We ran WC on the neutral Cs vacancy (VCs) in orthorhombic AgCs₂As (space group Cmcm, orthorhombic) (32-atom cell, from the pure elements) (remark: doubtful: it includes the strain energy of another functional's geometry) and found that its defect formation enthalpy ΔHf is 1.66 eV.

When trigonal GaInSeTe (space group P3m1, trigonal) is calculated with TASK, the calculated minimum direct band gap is 1.006 eV.

We ran SevenNet-l3i5 (machine-learned potential) on Pt substituting for Ag in La6AgGa (space group C2/m) (1 in 4) (remark: doubtful: it relaxed to a cell whose proportions differ from the given one's by over 8%) and found that its ΔE_sub is -1.69 eV.

We ran r2SCAN on a substitutional S impurity at the B site (SB) in hexagonal Co₄UB (space group P6/mmm, hexagonal) (16.7% S) (remark: doubtful) and found that its average DOS within approximately ±0.4 eV of the Fermi level is 0.889 states/eV per atom, its spin polarization near the Fermi level is -50.72 %, its total magnetic moment per cell is 6.289 μB and its largest on-site spin moment is 2.360 μB.

We ran HSE12 on orthorhombic BiCaO₂I(110) (space group Cmcm, orthorhombic) (15.7 Å film) and found that its E_vac − E_VBM is 6.21 eV.

We ran PBEsol on the (11-20) surface of CaIn2 (space group P63/mmc) (4.9 Å film) and found that its workfunction is 3.74 eV.

When CaV2O6 (space group C2/m) is calculated with LC-ωPBE, the calculated maximum gap around the Fermi energy is 10.06 eV and the calculated HOMO-LUMO energy gap ΔEHL is 10.06 eV.

We ran r2SCAN on rhombohedral Co₆V₇(101̄1) (space group R3̄m, rhombohedral) (4.0 Å film) and found that its average DOS within approximately ±0.2 eV of the Fermi level is 1.566 states/eV per atom.

When tetragonal RuTi₂Si₂(100) (space group P4/mbm, tetragonal) (12.3 Å film) is calculated with PBEsol, the γ_surf is 2.49 J/m^2.

We ran rev-vdW-DF2 on a freestanding sheet of monoclinic GeSb₂SeTe₃ (space group Pm, monoclinic) (2 layers) (remark: doubtful) and found that its workfunction is 5.51 eV.

When orthorhombic Ni₉Mn₃Pd₂Fe (space group Imm2, orthorhombic) is calculated with r2SCAN, the cell volume per atom is 11.9 Å³/atom.

When Se substituting for As (site 3 of 4) in InAl4PAs4 (space group R3m) (1 in 16) is calculated with PET-OMat-S (machine-learned potential), the ΔE_sub is -0.18 eV.

When rhombohedral Al₃Ga₄N₇ (space group R3m, rhombohedral) is calculated with PBEsol, the formation energy is -0.99 eV per atom.

When orthorhombic Al₂CuPtRu₂ (space group Cmmm, orthorhombic) is calculated with r2SCAN, the formation energy is -0.53 eV per atom.

We ran r2SCAN on a substitutional Zr impurity at the Ta site (Zr_Ta) in tetragonal VTa₂O₆ (space group P4₂/mnm, tetragonal) (1 in 8) (remark: not the ground state) and found that its total magnetic moment per cell is 11 μB and its largest on-site spin moment is 2.089 μB.

When orthorhombic WGe₂(001) (space group Pnma, orthorhombic) (4.3 Å film) is calculated with PBEsol, the workfunction is 4.84 eV.